{"compound": "cubic TlF", "space_group": "No. 225", "method": "r2SCAN+rVV10", "calculated smallest valence-to-conduction band separation at the same k-point [eV]": 2.21}
{"compound": "Na5N8", "space_group": "I4/mmm", "method": "r2SCAN", "ΔE_f [eV atom⁻¹]": -0.11}